{"compound": "a-SiO2 slab with 4.1 surface OH per nm²", "system": "reaction O-H* + MoO2Cl2 → O-MoO2Cl* + HCl at a full inhibitor layer of CF3COOH (bound by CF3COOH + OH* → C2O2F3* + H2O; 3.4 per nm²), 1.45 nm² supercell", "method": "r2SCAN+rVV10", "remark": "one patch of a glass that a learned potential made; the slab has a lower form", "reacting H···Cl separation at the transition state [Å]": 1.42, "reacting Mo···O separation at the transition state [Å]": 2.14, "reacting O···H separation at the transition state [Å]": 1.40, "reacting Mo···Cl separation at the transition state [Å]": 2.73}
{"compound": "amorphous Al2O3 with 7.2 OH per nm²", "system": "reaction [C4H10O3Si]H* + MoO2Cl2 → [C4H10O3Si]MoO2Cl* + HCl at a full inhibitor layer of butyltrihydroxysilane (bound by Si(nBu)(OH)3 + OH* → SiC4H11O3* + H2O; 3.6 per nm²), 1.11 nm² cell", "method": "r2SCAN+rVV10", "remark": "an unconfirmed saddle; one patch of a glass that a learned potential made; the slab has a lower form", "reacting H···Cl separation at the transition state [Å]": 1.45, "reacting Mo···O separation at the transition state [Å]": 1.98, "reacting O···H separation at the transition state [Å]": 1.36, "reacting Mo···Cl separation at the transition state [Å]": 2.75}
{"compound": "a-HfO2 slab with 6.7 surface OH per nm²", "system": "reaction O-H* + MoO2Cl2 → O-MoO2Cl* + HCl at a full inhibitor layer of (dimethylamino)trimethylsilane (bound by SiMe3(NMe2) + H* → SiC3H9* + C2H7N; 2.5 per nm²), less one molecule per cell,, 1.19 nm² supercell", "method": "r2SCAN+rVV10", "remark": "one patch of a glass that a learned potential made", "reacting H···Cl separation at the transition state [Å]": 1.70, "reacting Mo···O separation at the transition state [Å]": 1.92, "reacting O···H separation at the transition state [Å]": 1.11, "reacting Mo···Cl separation at the transition state [Å]": 3.54}